1. delafossite CuTaN2: r2SCAN+rVV10 crystallographic density Dx 9.20 g/cc, energy relative to competing phases 142 meV atom⁻¹, energy of cohesion 6.22 eV per atom
2. In2SeS2 (I41md): r2SCAN+rVV10 crystallographic density Dx 4.10 g/cc, energy relative to competing phases 70 meV atom⁻¹, energy of cohesion 3.50 eV per atom